L12 TiPt3 [Pm-3m, cubic], lanthanum on the titanium site (La_Ti), 1 in every 8 substituted
functional: DFT-r2SCAN
electronic DOS in a window of about ±0.4 eV centered on the Fermi energy: 0.457 states/eV per atom

(10-10) Zr3PtPd2Al3 surface [P-62m, hexagonal], t_film = 6.0 Å
functional: r2SCAN+SOC
WF: 3.5 eV

ilmenite-type zinc metasilicate [R-3, rhombohedral], indium on the zinc site (In_Zn), 1 in every 8 substituted
functional: DFT-r2SCAN
energy of substitution: 2.9 eV

CoNiCu4 [R-3m], (11-20) surface, 3.8 Å film
functional: DFT-PBEsol
WF: 4.8 eV

Mn6CN2 [P-31m, trigonal]
functional: DFT-PBEsol
minimum optical phonon frequency ω_min at the Γ point (imaginary modes negative): 184.0 cm⁻¹

Cs3CdBr5 [I4/mcm, tetragonal], neutral cesium vacancy (V_Cs) (11-fold site), 36 atoms per supercell, pure elements as reference
functional: DFT-r2SCAN
E_f: 5.1 eV

Rb2VCl5Br [I4mm]
functional: DFT-HSE06
highest spin magnetic moment among all atomic sites: 1.044 μB

MnAl (manganese aluminum) [P4/mmm, tetragonal], indium on the aluminum site (In_Al), 1 in every 16 substituted
functional: DFT-HSE06
remark: doubtful: it includes the strain energy of another functional's geometry
energy of substitution: 0.7 eV

NiWO4 [P21/c], (010) surface, 7.0 Å film
functional: DFT-PBEsol
EA: 6.4 eV

Nb2PdPtGe2 [Pmc21, orthorhombic]
functional: DFT-HSE06
mean atomic volume: 16 Å³/atom

GeSi7 [C2/m, monoclinic], phosphorus on the germanium site (P_Ge), 1 in every 6 substituted
functional: DFT-HSE06
theoretical energy gap between occupied and unoccupied states: 0.000 eV

Ca2RhIn8 [P4/mmm, tetragonal], neutral indium vacancy (V_In) (site 2 of 3), supercell of 33 atoms
functional: DFT-r2SCAN
average nearest-neighbor outward relaxation at the defect site: -0.035 angstrom
maximum host-atom displacement: 0.093 angstrom

SrHgO2 [R-3m, rhombohedral]
functional: DFT-HSE06
theoretical minimum direct band gap: 4.255 eV

delafossite PdCoO2, zirconium on the palladium site (Zr_Pd), 1 in every 7 substituted
functional: DFT-r2SCAN
electronic DOS in a window of about ±0.4 eV centered on the Fermi energy: 0.212 states/eV per atom

Rh3Sn7 [Im-3m], neutral Sn vacancy (4-fold site), 40-atom cell
functional: DFT-r2SCAN
average nearest-neighbor outward relaxation at the defect site: 0.142 angstrom
maximum host-atom displacement: 0.206 angstrom

(001) NbPtSi surface [Pnma, orthorhombic], t_film = 11.0 Å
functional: HSE12
WF: 4.5 eV